compound  system  method  remark  result
HNMe2 adsorbed on GaN(0001), with H on three in four of the top Ga atoms  non-dissociative adsorption, θ = 0.95 nm⁻²  r2SCAN+rVV10  the slab has an unscreened polarization field; a bond of the surface opens  shortest N-Ga bond length between adsorbate and surface 2.10 Å; maximum change in C–N bond length upon adsorption 0.033 Å; maximum change in N–H bond length upon adsorption 0.012 Å; maximum change in C–H bond length upon adsorption -0.011 Å
atomic N adsorbed on bare GaP(110)  coverage 0.80 per nm²  r2SCAN+rVV10  a bond of the surface opens  shortest N-Ga bond length between adsorbate and surface 1.89 Å; shortest N-P bond length between adsorbate and surface 1.67 Å